{"formula": "WVO4(100) surface", "sg": "Cmmm, no. 65", "case": "film 10.0 angstroms in thickness", "xc": "DFT-PBE", "workfunction [eV]": 4.58}
{"formula": "Hf3SnS4Se2Te2", "case": "atomically thin sheet", "xc": "DFT-PBE", "remark": "doubtful", "workfunction [eV]": 5.31}
{"formula": "OsSb2", "case": "(100) thin film, thickness ≈ 9 Å, As substituted for the outermost Sb", "xc": "DFT-r2SCAN", "workfunction [eV]": 4.93}
{"formula": "Au5Ag", "case": "(100) thin film, thickness ≈ 14 Å, indexed as {111} in the underlying cubic cell, Pd substituted for the outermost Au", "xc": "DFT-PBEsol", "workfunction [eV]": 5.32}
{"formula": "HfTiN2(10-10) surface", "sg": "P-3m1, no. 164", "case": "film 5.3 angstroms in thickness", "xc": "DFT-PBEsol", "workfunction [eV]": 4.02}
{"formula": "ThAg2(11-20) surface", "sg": "P6/mmm, no. 191", "case": "film 9.6 angstroms in thickness", "xc": "DFT-PBEsol", "workfunction [eV]": 3.86}
{"formula": "WRuO4(100) surface", "sg": "Cmmm, no. 65", "case": "film 6.8 angstroms in thickness", "xc": "DFT-PBEsol", "workfunction [eV]": 5.71}
{"formula": "Ta", "case": "(001) thin film, thickness ≈ 13 Å, In substituted for the outermost Ta", "xc": "DFT-PBEsol", "workfunction [eV]": 3.76}